Calculated properties

chalcopyrite CuBSe2, Ta_Cu, 1 in 8 by GGA-PBEsol => substitutional energy 3.71 eV
Mg2PtPd3 in Cmmm, neutral B_i, 36-atom cell by HSE => N(E) within ~0.4 eV of EF 0.289 states/eV per atom
VGa2Al8 in P-1 by GGA-PBEsol => N(E) within ~0.4 eV of EF 0.435 states/eV per atom, polycrystalline shear modulus in the Voigt-Reuss-Hill approximation 43.81 GPa, Young's modulus E in the Hill approximation 113.0 GPa, Hill-averaged Poisson ratio 0.290, speed of sound (longitudinal, polycrystalline) 6.163 km s⁻¹, transverse wave speed cT in a polycrystalline solid 3.354 km s⁻¹
SnGeB4O6F4 in Cm by HSE => calculated bandgap energy 6.04 eV
Li2TlCl3, (010) slab, about 8 Å thick (on the ordered crystal's own axes), with Rb for the outermost Tl by GGA-PBEsol => nearest-neighbor distance averaged over all atoms 2.514 Å, thickness between the outermost atoms 5.410 Å, nearest-neighbour distance from a substitution site to the rest of the slab 3.250 Å
LaBiO2Se (010) surface in P21/m, 4.1 Å film by HSEsol+SOC => calculated direct gap Eg,dir 2.998 eV
Hf3Ta2NbC6 in P-3m1, neutral Hf vacancy (site 1 of 2), 36-atom cell, from the pure elements by r²SCAN+D3(BJ)+SOC (remark: doubtful: it includes the strain energy of another functional's geometry) => formation enthalpy 6.88 eV
SrMgTiPt2 in I-4m2, Cd_Mg, 1 in 5 by r²SCAN+D3(BJ)-ATM => substitutional energy 0.66 eV
Sc4Pt2AgCu in R-3m, neutral V_Sc (next to 3 Ag, 1 Cu, 4 Pt and 6 Sc), 32-atom cell by r²SCAN => mean radial displacement of the defect's first coordination shell (positive outward) -0.140 Å, maximum host-atom displacement 0.965 Å
Ti2VC (11-20) surface in P63/mmc, 7.3 Å film by r²SCAN+rVV10 => N(E) within ~0.2 eV of EF 0.658 states/eV per atom
NiAu3 in P4/mmm, Ag_Au (next to 12 Au), 1 in 24 by r²SCAN => a 2.925 Å, unit-cell edge length c 7.346 Å, mean dopant-site bond length (CN = 12) 2.911 Å, change in average atomic volume -0.095 %
Cd2HgSSe2 in P3m1, (11-20) surface, 10.6 Å film by HSE => calculated direct gap Eg,dir 1.752 eV